First-principles data

HSE06 gives the (001) surface plane of Ag8 Cr1 (I4/mmm, no. 139) (8.1 Å thick) a total magnetic moment per atom of 0.55 Bohr magnetons per atom.